Within rev-vdW-DF2, ScCpCl adsorbed on Sc/Si-terminated ScSi(010) (axes c < a < b) (remark: the program warned about an electronic state) is found to have a nearest surface Si distance from adsorbate Sc of 2.61 angstrom, a shortest bond between an Sc atom of the adsorbate and an Sc atom of the surface of 3.32 angstrom, a nearest surface Sc distance from adsorbate C of 2.70 angstrom, a nearest surface Sc distance from adsorbate H of 2.26 angstrom, a nearest surface Sc distance from adsorbate Cl of 2.54 angstrom and a maximum Sc–C bond distance in the adsorbate of 2.48 angstrom.